Computed values

[hybrid DFT (HSE06)] W2InGaO8 (space group #44), under 3 GPa: calculated electronic band gap = 0.0 eV
[hybrid DFT (HSE06)] Ba2CuO3 (space group #71): calculated electronic band gap = 0.0 eV
[hybrid DFT (HSE06)] ZnGa2SiAs4 (space group #121), +2% biaxial strain parallel to (100): calculated electronic band gap = 1.3 eV
[hybrid DFT (HSE06)] Sr2BiBr (space group #166): calculated electronic band gap = 1.2 eV
[hybrid DFT (HSE06)] Cs2SeF2Cl4 (space group #139), under uniaxial strain of +2.25% in the [110] direction, other dimensions fixed: calculated electronic band gap = 3.6 eV
[ωB97X] Al4NP3 (space group P-4m2): calculated electronic band gap = 6.5 eV
[PBEsol+DMFT] SrCo2Al3 (space group #191): calculated electronic band gap = 0.0 eV
[hybrid DFT (HSE06)] beta1-Cu3Al (space group Fm-3m), +2% uniaxial strain along [001], other dimensions held: calculated electronic band gap = 0.0 eV